Hf₄In₅Ga₂ (space group P2/m) by DFT (r2SCAN) → N(EF) 0.35 per eV per atom